Calculations on Nd5Ge3N (P63/mcm) with DFT (r2SCAN) yield a shear modulus of 44 GPa and a Young's modulus of 111 GPa.
Calculations on a bismuth dopant on a selenium site (Bi_Se) in SiSe2 (silicon diselenide) (P2_1/c) with the study of a defect (r2SCAN+rVV10, along one configuration coordinate) yield a width of the defect's emission band at half its height, at 300 K of 0.27 eV and a defect's Huang-Rhys factor of 4.9.
With DFT (PBEsol), we obtain for Ni7Si (Fm-3m) a volume of 10.4 Å³ per atom.
Calculations on BeTe2Zn (P-4m2) with DFT (r2SCAN) yield a formation energy of -0.50 eV per atom.
With DFT (r2SCAN), we obtain for a C5Y4(100) slab (Pbam) a surface energy of 1.39 J/m².
Calculations on interstitial calcium (Ca_i) in BiIIn2Se4 (Pnma) with the study of a defect in DD-RSH-CAM (with r2SCAN+rVV10's lattice and size correction) yield a defect's donor level by DD-RSH-CAM, below the conduction-band bottom of 0.20 eV and a defect's deepest level by DD-RSH-CAM, from the nearer band edge of 0.20 eV.
With DFT (r2SCAN), we obtain for a CSc2Sn MAX phase(0001) slab a surface energy of 1.73 J/m².
With r2SCAN+rVV10, we obtain for HfSe4Te (P2/m) a density of 6.43 g/cm³, an energy above competing phases of 31 meV/atom and a cohesive energy of 4.09 eV/atom.